Formula  Symmetry  System  Functional  Remark  Result
NaNCO  R3m  neutral N vacancy, 32-atom cell  rSCAN  -  net spin moment of the cell 1 μB; largest spin moment on one atom 0.327 μB
(001) monoclinic ordered Ge₀.₅Si₀.₅O₂ surface  P2₁/c  7.1 Å film  DFT-PBE  -  electron affinity 4.18 eV
monoclinic TiZrHfSe₆  Cm  two-dimensional crystal, 2 layers  PBE+D3(BJ)  -  mean distance to the nearest neighbour 2.611 Å; height between the outermost atoms 9.276 Å; mean spacing of the layers 6.020 Å
(10-10) hexagonal MoB₂ surface  P6₃/mmc  7.6 Å film  DFT-PBEsol  -  density of states within about 0.2 eV of the Fermi level 0.341 states/eV per atom
3C-GaP  -  neutral vacancy on the P sublattice (V_P), 32-atom cell  DFT-r2SCAN  doubtful  net spin moment of the cell 0.339 μB; largest spin moment on one atom 0.019 μB
trigonal ordered Sn₀.₂₅Si₀.₆₂₅Ge₀.₁₂₅  P3m1  -  PW91  doubtful: it includes the strain energy of another functional's geometry  energy of mixing from SnGe3 and SnSi3 in the P3m1 structure 12.72 meV/atom
monoclinic Pt₃PdGe₄  Pm  -  DFT-PBE  -  volume 16.8 Å³ per atom
orthorhombic InAg₃  Cmmm  neutral vacancy on the Ag sublattice (V_Ag) (site 1 of 2), under +0.5% of biaxial strain in the (110) plane, 32-atom cell  DFT-PBE  -  density of states within about 0.4 eV of the Fermi level 0.311 states/eV per atom
(11-20) trigonal Ga₃P₂As surface  P3m1  7.8 Å film  DFT (LDA)  -  ionization potential 5.34 eV
(11-20) hexagonal InNi₄Sb surface  P-6m2  6.3 Å film  DFT (LDA)  -  density of states within about 0.2 eV of the Fermi level 0.839 states/eV per atom
orthorhombic Co₃NbTa₂Ge₂Si  Amm2  -  SevenNet-l3i5 (machine-learned potential)  -  formation energy -0.48 eV per atom
InGaNAs  R3m  (11-20) surface, 3.7 Å film  DFT-r2SCAN  -  electron affinity 3.90 eV
monoclinic Ga₄GeS₈  C2/m  substitutional As impurity at the S site (As_S) (next to 2 Ga and 1 Ge), 1 in 24  DFT-PBE  -  lattice constant a 17.56 Å; lattice constant b 3.617 Å; lattice constant c 12.72 Å; mean distance from the doped site to its 3 nearest neighbours 2.505 Å; change in volume per atom -1.608 %
trigonal ordered GaSe₀.₅S₀.₅  P3m1  substitutional Br impurity at the Se site (Br_Se) (site 2 of 2), 1 in 8  PBE+D3(BJ)  doubtful: the moment doesn't fit the electron count, so bands are partly filled on this k-mesh  net spin moment of the cell 0.604 μB; largest spin moment on one atom 0.033 μB
(11-20) rhombohedral ordered Ga₀.₅Al₀.₅N surface  R3m  9.5 Å film  HSE06@PBE  -  ionization potential 6.56 eV
hexagonal SrBa₂Cl₆  P-62m  -  MACE-MPA-0 (machine-learned potential)  -  formation energy -2.63 eV per atom
MgZnO2  -  (110) film, about 8 Å thick ({100} on the underlying cubic axes), with Sn for the outermost Zn  DFT-PBEsol  -  theoretical smallest direct gap 2.531 eV
trigonal W₂Nb₂Se₅Te₃  P3m1  neutral vacancy on the Se sublattice (V_Se) (site 5 of 5), 36-atom cell, from the pure elements  rev-vdW-DF2  -  formation energy 2.85 eV
trigonal Bi₃Te₂Se  P3m1  -  optB88-vdW  -  theoretical gap between filled and empty levels 0.081 eV
(010) orthorhombic Ta₂O₅ surface  Cmmm  6.5 Å film  PET-MAD-S 1.6 (machine-learned potential)  -  surface energy 0.79 J/m²
rhombohedral Sb  R-3m  neutral interstitial N (Nᵢ), 32-atom cell  DFT-PBEsol  -  largest shift of a host atom 0.804 Å
(010) orthorhombic SnGeSi₄ surface  Imm2  18.0 Å film, hydrogen-capped  DFT-PBEsol  -  ionization potential 4.11 eV
ScSbSe2Te  R3m  sheet, 1 layer  vdW-DF-cx  doubtful: it includes the strain energy of another functional's geometry  formation energy -0.83 eV per atom
tetragonal In₈Cu₂AuAg  P422  -  DFT-r2SCAN  -  formation energy -0.07 eV per atom
(11-20) rhombohedral CuAl surface  R-3m  8.3 Å film  DFT (LDA)  -  density of states within about 0.2 eV of the Fermi level 0.433 states/eV per atom
monoclinic ordered HfS₀.₅Se₁.₅  Pm  two-dimensional crystal, 1 layer  r²SCAN+D3(BJ)  -  mean electron effective mass 0.38 electron masses
GaAlNP  P3m1  under +0.8% of biaxial strain in the (0001) plane  DFT-r2SCAN  -  theoretical gap between filled and empty levels 0.000 eV
tetragonal Ti₂SrBaO₆  I4mm  -  DFT-PBEsol  -  highest zone-centre vibration of the computed cell 787.6 cm⁻¹
(11-20) hexagonal AuPtBa₂As₂ surface  P-6m2  6.6 Å film  DFT-PBEsol  -  density of states within about 0.2 eV of the Fermi level 0.731 states/eV per atom
cubic perovskite BaRuO3  Pm-3m  Pb substituting for Ba, 1 in 7  DFT-r2SCAN  -  density of states within about 0.4 eV of the Fermi level 0.299 states/eV per atom; spin polarisation near the Fermi level -42.93 %; net spin moment of the cell 14.68 μB; largest spin moment on one atom 1.149 μB
orthorhombic SnRb₂Br₃Cl₃  Fmm2  -  PET-OMat-S (machine-learned potential)  -  highest zone-centre vibration of the computed cell 276.7 cm⁻¹
(010) orthorhombic NbTaLi₂O₆ surface  Amm2  13.1 Å film  DFT-PBEsol  -  ionization potential 7.70 eV